- Ag2Co3(P2O7)2 (P-1): r²SCAN+U m* of holes at 19° from the a-axis 3.9 m_e, hole effective mass m_h* at 20° from the b* axis 11 m_e
- CrCuSrTe₃ (Cmcm): r²SCAN+rVV10 bulk resistivity times mean free path along the axis where the product is largest 306 ×10⁻¹⁶ Ω m², spin polarisation of the current 77 %
- Cu₅Pd₆Nb (Cmmm): r2SCAN density of states at the Fermi level 0.33 per eV per atom
- Sr3Cu2Sc2O5Se2 (I4/mmm): r2SCAN density ρ 5.31 g cm⁻³
- CuI₂Br₄ (P1): r²SCAN+rVV10 spacing between the uppermost valence band and the next one of like spin 0.26 eV
- Hf₄BaS₈ (R3̄m): r²SCAN+rVV10 total DOS at the Fermi energy calculated with SOC 0.32 per eV per atom
- Ba₂Li₂SbP (P6̄m2), 121Sb Mössbauer spectroscopy: r²SCAN+rVV10 δ_IS (Sb, rel. to InSb) 1.62 mm/s, Sb Mössbauer quadrupole coupling constant e²qQ -2.33 mm/s, electric field gradient V_zz at Sb 5.33 ×10²¹ V/m², Sb quadrupolar asymmetry parameter η_Q 0.00
- Al₆Hf₂Si (C2/m): r2SCAN avg. Bader charge (Hf) 0.94 e, avg. Bader charge (Al) -0.08 e, avg. Bader charge (Si) -1.40 e
- Mn2NiZnN (P4/mmm): r2SCAN avg. Bader charge (Mn) 0.80 e, avg. Bader charge (Ni) 0.13 e, avg. Bader charge (Zn) -0.21 e, avg. Bader charge (N) -1.52 e
- Sn₂PdNiBa (I4̄m2): r2SCAN number of 5p electrons per barium atom in filled states 6.0, barycentre of the filled part of the Ba 5p band referenced to the Fermi energy -13.61 eV, number of 3d electrons per nickel atom in filled states 9.0, barycentre of the filled part of the Ni 3d band referenced to the Fermi energy -1.50 eV, number of 4d electrons per palladium atom in filled states 9.4, barycentre of the filled part of the Pd 4d band referenced to the Fermi energy -3.32 eV
- Ag₄Pt₄Pd (I4/mmm): r2SCAN (remark: metallic, and in good metals electrons carry most of the heat) Pugh ratio (K/G) 3.30, longitudinal wave velocity 3.94 km s⁻¹, transverse sound velocity 1.83 km s⁻¹, Debye sound velocity v_D 2.06 km s⁻¹, Debye temperature 243 K, κ_L,min 0.67 W/m·K
- IrAuTe₄ (P2/m): r²SCAN+rVV10 second-order elastic constant C11 63.1 GPa, second-order elastic constant C12 37.9 GPa, second-order elastic constant C13 9.5 GPa, second-order elastic constant C22 158 GPa, second-order elastic constant C23 31.2 GPa, second-order elastic constant C33 72.7 GPa
- C₄H₁₄Br₄N₂Pb (P1̄): r²SCAN shifted to the HSE06 gap+SOC n (λ = 589 nm, E nearly ⊥ ab) 1.95, n (λ = 589 nm, E at 30° to a) 2.02, real part of the refractive index at 589 nm with the electric field 30° off the b axis 2.03
- Nb₂FeBa₃O₉ (C2/m): HSE06 maximum absolute local magnetic moment on Fe (atomic-sphere integration) 3.51 μ_B
- Mg2Co5Ge4 (Fmmm): r2SCAN net spin moment 0.09 Bohr magnetons per atom
- BaLaRuIn2 (P4/mmm): r2SCAN abs(C_Q) for Ru 134 MHz, highest Ru NQR frequency 40.2 MHz, electric field gradient V_zz at In -27.0 ×10²¹ V/m², In quadrupolar asymmetry parameter η_Q 0.73, abs(C_Q) for In 504 MHz, highest In NQR frequency 80.2 MHz